First-principles data

DFT (r2SCAN) gives MoRu (space group P6̄m2) an average volume per atom of 14.5 Å³/atom.
DFT-PBEsol predicts that a neutral missing Na atom (next to 6 Cl) in Na₃Cl₂Br (space group P6̄m2) (24-atom simulation cell, with respect to the elemental phases) (remark: doubtful) has a formation enthalpy of 4.30 eV.
Experiment gives WO3 (P21/c) an electron affinity of 6.4 eV. hybrid DFT (HSE06) gives the tetragonal WO₃ (100) surface (space group P4/ncc) (slab thickness = 5.2 Å) an EA of 5.21 eV.
PET-OMat-S (machine-learned potential) predicts that Al₂InGa₂P₃As₂ (space group Cm) has an average volume per atom of 22.9 Å³/atom.
PET-OMat-S+D3(BJ) (machine-learned potential) gives a Cl-for-S substitution (site 4 of 7) in W₂Mo₂S₇Se (space group Cm) (1/14 substitution) a ΔE_sub of 0.64 eV.
DFT-PBEsol gives a neutral missing O atom (next to 2 Zr) in ordered Hf₀.₅Zr₀.₅O₂ (space group P4̄m2) (24-atom simulation cell, with respect to the elemental phases) a formation enthalpy of 6.06 eV.
DFT-PBE gives SrPtAs (space group P6₃/mmc) an E_form of -1.01 eV per atom.
PET-OMat-S (machine-learned potential) gives Cs2SnBr3Cl3 (space group Fmm2) a bulk modulus B_0 of 8 GPa.